DFT results

Compound; Space group; Functional; Remark; νTO(Γ) [cm-1]
K3GdF6; P21/c; BLYP; the highest polar mode's; 351